DFT results

1. SrCaBN$_2$H in Pnma: DFT (r2SCAN) crystal density 3.08 g/cm³, energy relative to the most stable decomposition products 38 meV per atom, cohesive energy 4.80 eV per atom
2. BaRhPdBi2 in P21/m, (100) surface: DFT (r2SCAN) r2SCAN-calculated hydrogen adsorption energy ΔE_H -0.33 eV, r2SCAN E$_{ad}$(CO) -1.72 eV, difference in adsorption energy (H minus CO) at the r2SCAN level 1.39 eV
3. Rh7CuGe8 in Pm: DFT (r2SCAN) volume 15.2 Å^3/atom
4. Lu$_{14}$YAgBi$_{16}$O$_{48}$ in P1: r2SCANh enthalpy of formation -2.39 eV per atom